formula, symmetry, system, experiment, theory, remark, result
fluorite-type NiSi₂, -, -, formation enthalpy -86.5 kJ/mol (298 K), PBE, -, formation enthalpy -0.35 eV/atom
Sr2HfZrS5O, Cm, -, -, LDA, doubtful: the cell and its end members may not have kept one structure, alloy formation enthalpy from the I4/m parent compounds Sr₂HfZrO₆ and Sr₂HfZrS₆ 32.10 meV atom⁻¹
(100) LaNiAlSb surface, "Pmn2₁, no. 31", d_slab = 6.3 Å, -, PBE, -, mean density of states in a window of roughly ±0.2 eV centred on EF 0.712 states/eV per atom
(101̄0) 1T-PdTe₂ surface, -, d_slab = 10.5 Å, -, PBEsol, -, mean density of states in a window of roughly ±0.2 eV centred on EF 0.306 states/eV per atom
Pd₃PtGe₂Si₂, "Cm, no. 8", -, -, r²SCAN, -, mean density of states in a window of roughly ±0.4 eV centred on EF 0.244 states/eV per atom
PdNiGeSi, Pmn21, "(100) surface, 5.1 Å film", -, r²SCAN, -, E_vac − EF 4.50 eV
rock-salt ZrN, Fm-3m, -, -, optB88-vdW, -, mean density of states in a window of roughly ±0.2 eV centred on EF 0.335 states/eV per atom; mean magnitude of the group velocity on the Fermi surface 10.19 10⁵ m/s
Sn3GeSi4C8, R3m, -, -, PBEsol+D3, doubtful: it includes the strain energy of another functional's geometry, formation enthalpy 0.36 eV/atom
Na3PSe4, P-421c, -, -, PBE, -, a-axis length 7.361 Å; unit-cell parameter c 7.423 Å; density 3.433 g cm⁻³; ⟨dNN⟩ 2.528 Å; shortest interatomic distance d_min 2.245 Å
Mg₄ZnO₅, "R3̄m, no. 166", -, -, PBEsol, -, bulk modulus K 166 GPa
WMo2, Fmmm, "(001) surface, 20.0 Å film", -, WC, doubtful: it includes the strain energy of another functional's geometry, surface energy γ 3.10 J/m^2
(111) vacancy-ordered double perovskite Rb₂PtI₆ surface, -, d_slab = 19.3 Å, -, LDA, doubtful: it includes the strain energy of another functional's geometry, surface energy γ 0.12 J/m^2